{"formula": "the reaction CH3Cl* → CH3* + Cl* on Cu(111)", "xc": "rev-vdW-DF2", "C-Cl distance in the transition state (breaking bond) [Å]": 2.55, "magnitude of the transition state's imaginary frequency (rigid slab) [cm-1]": 205, "net Bader charge on the adsorbate in the transition state [e]": -0.36, "zero-point correction to the forward barrier [eV]": -0.13}